amorphous In-Ga-O with In:Ga = 1:5, O atom (bonded to 1 In and 2 Ga; 3.16 Å from the defect) at an O vacancy (charge 0; the missing O was bonded to 2 In and 2 Ga; nearest metals In at 2.0 Å, In at 2.0 Å, Ga at 2.1 Å, Ga at 2.5 Å and Ga at 3.1 Å); r²SCAN (remark: such values missed their lab check; a learned potential made the glass); oxygen-17 quadrupolar coupling C_Q 5.79 MHz; asymmetry parameter η of the electric field gradient tensor 0.55
4H-SiC, C-site I, 4H, hex. C site, net charge +3, 1E+20 defects/cc, excl. free-carrier scattering; HSE06 (partly with r2SCAN force constants) + T-matrix and Boltzmann transport (remark: the same calculation in r2SCAN missed its lab check on dopants that give free carriers; from a small supercell, whose images affect the defect strongly); mean rate of pure mass-difference scattering of phonons by defects at 2 THz 1.6 ns⁻¹; mean rate of pure mass-difference scattering of phonons by defects at 3 THz 13 ns⁻¹; mean rate of pure mass-difference scattering of phonons by defects at 4 THz 110 ns⁻¹; mean rate of pure mass-difference scattering of phonons by defects at 6 THz 270 ns⁻¹; mean rate of pure mass-difference scattering of phonons by defects at 8 THz 76 ns⁻¹; mean rate of pure mass-difference scattering of phonons by defects at 12 THz 76 ns⁻¹
the gas-phase dissociative ionization e⁻ + In(NCO)2 → In(NCO)⁺ + NCO + 2 e⁻; ωB97M-V//ωB97X-D3(BJ) (remark: not checked against measurements); thermochemical onset at 0 K 11.00 eV
the aqueous cleavage of the Si-O bond of Si(OH)3-OSiH3 (a cluster model of SiO2) by NH2OH (by its O), 3 further explicit waters, etchant at 1 mol/L, associative path; ωB97M-V/SMD//B3LYP-D4 (remark: this method missed its lab check); G_rel of the reactant complex (RC) at 25 °C, with the infinitely separated reactants set to zero 13.7 kJ/mol; ΔG of TS1 for Si-O bond formation at 25 °C with respect to the separate reactants 46.0 kJ/mol; ΔG of the first intermediate (adduct) vs. separated reactants at 25 °C 34.0 kJ/mol; Gibbs free energy change from the separated reactants to the second intermediate, an adduct, at 25 °C 86.7 kJ/mol; ΔG of the product complex vs. separated reactants (25 °C) 42.2 kJ/mol
amorphous Ga-Zn oxide (Ga:Zn = 2:1), O atom (neighbours Ga at 1.81 Å (which has 4 O), Zn at 1.88 Å (4 O), Ga at 1.88 Å (3 O); 2.51 Å from the defect) at an O vacancy holding one H (charge 0; as H on metal; the missing O was bonded to 2 Ga and 2 Zn; nearest metals Ga at 1.9 Å, Zn at 2.1 Å, Ga at 2.1 Å, Zn at 3.2 Å and Ga at 3.2 Å); r²SCAN (remark: not checked against measurements; a learned potential made the glass; this form is never the stable one in HSE06); Fermi contact coupling A_iso of ¹⁷O -21.8 MHz; ¹⁷O hyperfine coupling Axx (smallest-magnitude principal value) -14.5 MHz; ¹⁷O hyperfine coupling Ayy (intermediate-magnitude principal value) -14.8 MHz; principal value of A(¹⁷O) with the largest magnitude -36.0 MHz
the 180° domain wall on (010) in polar orthorhombic (Pca21) Zr0.806Ti0.194O2, with the tetragonal pattern kept and the polar layers in register, one random arrangement of 216 sites; PBEsol on r2SCAN+rVV10 geometries (remark: not checked against measurements; the walls aren't all flat); DW energy 99 mJ/m²
amorphous In-Ga oxide (In:Ga = 1:1), In atom (bonded to 6 O; 3.41 Å from the defect) at interstitial H (charge +1; as a hydroxyl; nearest metals Ga at 2.5 Å, Ga at 2.7 Å, In at 2.7 Å, In at 2.7 Å and Ga at 2.8 Å); LAK on r2SCAN geometries (remark: such values missed their lab check, which had only other elements; a learned potential made the glass); C_Q (e²qQ/h) of ¹¹⁵In 72 MHz
reaction HCN* → CN* + H* on Si-terminated ZrSi2(021) (axes c < a < b); RPBE//rev-vdW-DF2 (remark: not checked against measurements); reaction energy for separately adsorbed reactants and products -0.32 eV
gaseous Si(nBu)F2⁻, singlet, anion of: butyldifluorosilicon; ωB97X-D3(BJ); stockholder (Hirshfeld) charge on Si -0.07 e; Hirshfeld charge on the butyl ligand -0.34 e; Hirshfeld partial charge on each fluorine atom -0.29 e
Br_Ru in Ru(10-10) (site depth 4.6 Å); rev-vdW-DF2; Δz of Br from the topmost clean-surface atoms (positive outward) -4.54 Å; Δr(Br) relative to the lattice site 0.17 Å; distance between Br and the closest Ru atom 2.59 Å; Bader effective charge of Br -0.21 e; largest host-lattice atomic displacement u_max 0.12 Å
hydroxylated monoclinic HfO2(-111), with 2.3 terminal OH and 2.3 bridging OH per nm², reaction O-H* + AlCl3 → O-AlCl2* + HCl (first ligand exchange), A_cell = 1.31 nm²; r2SCAN+rVV10 (remark: other bonds change too); highest occupied orbital energy E_HOMO of the reacted slab (vacuum level at zero, any gaseous product desorbed) -7.28 eV; vacuum-referenced LUMO level of the slab after the step and desorption of any gaseous product -2.43 eV; outward dipole moment change Δμ per cell after the reaction step, relative to the surface before it, excluding any gas-phase product -0.18 e Å
fragmentation of gaseous (CF3)2CHOH into CF3CHCF3 and OH⁻ upon electron capture, parent molecule: hexafluoroisopropanol; r2SCAN-D4//ωB97X-D3(BJ) (remark: not checked against measurements); thermochemical onset at 0 K 2.17 eV
neutral Ar atom interacting with a neutral Y atom in vacuum, state: lowest found, energy reference: free atoms; scalar-relativistic CCSD(T) (remark: not checked against measurements); pair interaction energy at an interatomic distance of 0.8 Å 314.2 eV; pair interaction energy at an interatomic distance of 0.9 Å 208.2 eV; pair interaction energy at an interatomic distance of 1 Å 138.9 eV; pair interaction energy at an interatomic distance of 1.1 Å 94.96 eV; pair interaction energy at an interatomic distance of 1.2 Å 66.63 eV; pair interaction energy at an interatomic distance of 1.3 Å 46.49 eV
tetragonal (P42/nmc) phase of HfO2 doped with Y on 6.25% of cation sites, with 1.56% of the O sites vacant for charge compensation, polar-phase (111) in-plane lattice, ε∥ = 0%, this phase in its lowest-energy epitaxial orientation, single quasirandom Hf30Y2O63 supercell; r2SCAN+rVV10 (remark: the tetragonal cell is distorted, and is tetragonal only on average); Bader charge of Y (average) 2.26 e; Bader charge of Hf (average) 2.73 e; Bader charge of O (average) -1.37 e
monoclinic Ga2O3, complex of O-site F and O-site N, +1 charge state, spin-1/2, at O sites with 3 and 3 Ga neighbors at average distances of 1.91 and 1.87 Å respectively, near-C1 symmetry; PBEsol on HSE06 geometries; net spin magnetization summed over all F sites 0.00 electrons; net spin magnetization summed over all Ga sites -0.01 electrons; net spin magnetization summed over all N sites 0.80 electrons; net spin magnetization summed over all O sites 0.21 electrons
gaseous Ge(O)H2, name: dihydridooxogermanium; binary-encounter-Bethe (BEB) theory on Hartree-Fock orbitals with an ωB97M-V threshold; maximum total EI cross section 5.98 Å²
dissociative ionization of gas-phase IrCl2Br by electron impact to give IrCl2⁺ + Br + 2e⁻; r2SCAN-D4//ωB97X-D3(BJ) (remark: not checked against measurements); thermochemical onset at 0 K 12.01 eV
reaction MoHCp(CO)3(g) + 1/4 CH3CH(CH3)OH(g) → Mo(s) + 1/4 CH3C(CH3)O(g) + 13/8 CH2CHCCH(g) + 3/2 CO2(g); rev-vdW-DF2 (remark: this method missed its lab check, putting depositions too far uphill); reaction energy from total electronic energies 2.99 eV; ΔrG at 200 °C, pi = 1 bar for every gas 1.27 eV; ΔrG at 300 °C, pi = 1 bar for every gas 0.92 eV; ΔrG at 400 °C, pi = 1 bar for every gas 0.58 eV
SiBr3I* on tetragonal MoSi2(110) (Mo/Si termination); r2SCAN+rVV10//rev-vdW-DF2 (remark: the same calculation in rev-vdW-DF2 missed its lab check on binding energies); adsorption free energy in the harmonic approximation at 200 °C and 10 Pa -1.27 eV; adsorption free energy in the harmonic approximation at 300 °C and 10 Pa -1.01 eV; adsorption free energy in the harmonic approximation at 400 °C and 10 Pa -0.75 eV
gas-phase ion-pair formation e⁻ + Zr(NMe2) → Zr⁺ + NMe2⁻ + e⁻; PBE0-D3(BJ)//ωB97X-D3(BJ) (remark: not checked against measurements; a ground state's spin is unsure; an atom's spin-orbit lowering may be too small); thermochemical onset at 0 K 9.43 eV
an extra Pb atom in fluorosilicate glass (SiOF) with 7% F, mean over cells' lowest sites; DD-PBE0 on r2SCAN geometries (remark: not checked against measurements; the glass is a bond-switching model); trap level Et − Ev (+2/+1) 5.15 eV; trap level Et − Ev (+1/0) 7.11 eV
gaseous InMe2(OiPr), name: isopropoxodimethylindium; r2SCAN-D4//ωB97X-D3(BJ) (remark: not checked against measurements); first vertical ionization energy 8.55 eV; adiabatic ionization potential 7.88 eV; EA_ad 0.66 eV; anion vertical electron detachment energy (VEDE) 1.43 eV
gas-phase insertion MoH2Cp2 + SiH2 → MoH(SiH3)Cp2; ωB97M-V//ωB97X-D3(BJ) (remark: this method missed its lab check on activation energies); activation enthalpy at 298 K relative to the separated reactants on the singlet surface -65.0 kJ/mol
amorphous InGaZnO4, O atom (bonded to 3 In and 1 Ga; 2.92 Å from the defect) at interstitial H (charge +1; as a hydroxyl; nearest metals In at 2.5 Å, In at 2.7 Å, Ga at 2.7 Å, Ga at 2.9 Å and In at 3.1 Å); r²SCAN (remark: such values missed their lab check; a learned potential made the glass); oxygen-17 quadrupolar coupling C_Q -1.46 MHz; asymmetry parameter η of the electric field gradient tensor 0.76
the aqueous equilibrium [AsCl2(OH)] + Cl⁻ + H⁺ ⇌ [AsCl3(H2O)]; PBE0-D3(BJ)/SMD//B3LYP-D4 with 12 explicit outer waters (remark: not checked against measurements, and ωB97M-V/SMD's mean absolute error on binding constants is 1.8 log units); base-10 logarithm of the equilibrium constant at 25 °C -8.6
cubic AlAs (space group F-43m), pure shear stress on the (111) plane in the [11-2] direction; r²SCAN; length of the most stretched Al–As bond at 17.5% shear strain 2.477 Å; length of the most stretched Al–As bond at 21% shear strain 2.485 Å; length of the most stretched Al–As bond at 24.5% shear strain 2.493 Å; length of the most stretched Al–As bond at 28% shear strain 2.502 Å; length of the most stretched Al–As bond at 31.5% shear strain 2.512 Å; length of the most stretched Al–As bond at 35% shear strain 2.522 Å
oxygen vacancy in a stack of (001)-oriented monoclinic HfO2 between two Ti3AlC(001) electrodes, in m-HfO2, 7.4 Å from the outermost atomic plane of the electrode at interface 1, coordinated by 3 Hf, 7.5×10¹³ cm⁻²; HSE (remark: one site in one model; includes a false magnetism of the electrode; not checked against measurements); defect formation energy, EF set by the metal electrode, μ from the total energy of the O2 molecule 6.55 eV; energy change on transferring O from this site to an interstitial site within the gate metal (negative if favorable) 2.56 eV; O scavenging energy with this site's O substituting at an already empty C site in the electrode (negative = energy gain) 1.29 eV; ΔE(O: this site → nearer interface), negative if favorable 1.19 eV
the gas-phase ion-pair formation e⁻ + SbH2(NHMe) → SbH(NHMe)⁺ + H⁻ + e⁻; CCSD(T)//ωB97X-D3(BJ) (remark: not checked against measurements); thermochemical onset at 0 K 8.85 eV
transition state of the gas-phase reaction Ru(C2H5)Cp(CO)2 + cyclo[OSiH2OSiH2] → Ru(OSiH2OSiH2CH2CH3)Cp(CO)2, singlet path; second reactant: a molecular model of a siloxane ring of two Si; surface modeled: silica; ωB97X-D3(BJ); imag. freq. (abs. value) 183 cm⁻¹; overall charge on the first reactant's atoms by Hirshfeld (stockholder) partitioning 0.52 e
a-In–Ga–Zn–O with cation ratio In:Ga:Zn = 3:1:2, O atom (bonded to 3 In and 1 Zn at 2.01 to 2.19 Å), pristine, quenched model 5; LAK on r2SCAN geometries (remark: such values missed their lab check; a learned potential made the glass; the sign means little, as η is near 1); oxygen-17 quadrupolar coupling C_Q 2.19 MHz
pristine Cu(111), reaction HCOOH → CHO2* + H* (by C-H scission), 0.88 nm² slab cell, gas phase at 10 Pa; transition-state theory on r2SCAN+rVV10 (remark: this method missed its lab check on sticking probabilities; with estimated vibrations); lg(A/s⁻¹) for the forward reaction of the adsorbed reactant, T = 250 °C 12.9; log k (base 10, k in s⁻¹) for the surface reaction from the adsorbed state at 250 °C 4.1
cubic MgO (space group Fm-3m), Mg primary knock-on atom (PKA), 184-atom simulation box at 0 K, one trajectory at recoil energy 61.6 eV, 6 bonded O neighbours, knock-on along [0.39 -0.47 -1] at 32° to the direction towards one of them, O atom 1.8 Å forward along the recoil axis and 1.1 Å off it; r2SCAN molecular dynamics; number of surviving Mg vacancies 1; number of surviving O vacancies 0.00; number of displaced atoms remaining (interstitial, off-site or antisite) 1; number of same-species replacements 1; distance between the initial and final positions of the primary knock-on atom (PKA) 4.4 Å